Calculated properties

m-HfO2, As on the Hf site, charge +1; hybrid DFT (HSE06); distance from As to O (the 4th nearest O): 1.86 Å; stretching force constant between As and O (the 4th nearest O): 6.0 eV/Å²; distance from As to O (the 5th nearest O): 1.90 Å; stretching force constant between As and O (the 5th nearest O): 4.1 eV/Å²; distance from As to O (the 6th nearest O): 2.07 Å; stretching force constant between As and O (the 6th nearest O): -4.4 eV/Å²